DFT results

AuCu3 (space group P63/mmc), on the lattice of PdCu3; DFT-PBEsol; 300 K lattice-scattering resistivity in the basal plane: 3.914 μΩ·cm; phonon-limited resistivity along the c axis at 300 K: 2.209 μΩ·cm; λe-ph: 0.159; 300 K electron mean free path: 29.79 nm [experiment: unstrained AuCu3 (Pm-3m): resistivity 4.27 μΩ cm (293 K, atomically ordered), resistivity 2.9 μΩ cm (298 K, ordered, phonon part only); unstrained AuCu3 (ordered, Pm-3m): electron–phonon coupling constant 0.13 (4.2 K, ordered (annealed) alloy, point-contact lambda derived from spectra, point-contact spectroscopy)]
Cd2SeTe (space group P3m1); PET-MAD-S 1.6 (machine-learned potential); lowest Γ-point phonon frequency excluding acoustic modes (imaginary reported as negative): 16.45 cm⁻¹
cubic VZn3 (space group Pm-3m); PET-OMAD-S (machine-learned potential); compression modulus: 132 GPa
tetragonal Ni5SiAs (space group P4/mmm), -1% uniaxial strain along [001]; DFT (r2SCAN); density of states within about 0.2 eV of the Fermi energy: 0.568 states/eV per atom; elastic strain energy: 0.373 meV/atom; uniaxial normal stress (compression negative): -0.861 GPa
trigonal Mn5Hg3S8 (space group P3m1); PBEsol+SOC (remark: not the ground state); density of states within about 0.4 eV of the Fermi energy: 0.170 states/eV per atom; largest atomic spin magnetic moment: 4.367 Bohr magnetons; highest atom-resolved orbital moment mL in absolute value: 0.003 Bohr magnetons
tetragonal NbF4 (space group I4/mmm); vdW-DF2; average volume per atom: 14 Å³/atom
rhombohedral LiRuF6 (space group R-3); DFT (LDA) (remark: doubtful: it relaxed to a cell whose proportions differ from the given one's by over 8%); average volume per atom: 11 Å³/atom
tetragonal MgSnN2 (space group I-42d); DFT (r2SCAN); CBM effective mass: 0.17 m_0